Simulation summary

Crystal & Symmetry & System & Method & Lowest zone-centre optic mode frequency (negative when imaginary) [1/cm] \\
\hline
NbPt & P4/mmm, No. 123 & lattice fixed to that of NbRh & DFT-HSE06 & 169.5 \\